Computed values

Q: What does MACE-MPA-0+D3(BJ) (machine-learned potential) give for SrCaTi₂O₆ in No. 99?
A: The E_f is -3.35 eV per atom.

Task: estimate the DFT-r2SCAN result for Pb₃S₂Se in No. 164 (remark: doubtful: it includes the strain energy of another functional's geometry).
Answer: E_f -0.69 eV per atom